Calculated properties

CHf2N (I4_1/amd, no. 141) | PET-OMat-S (machine-learned potential) | ΔHf: -1.48 eV/atom
TiAlBr5Cl (P1) | r²SCAN | ΔHf: -1.42 eV/atom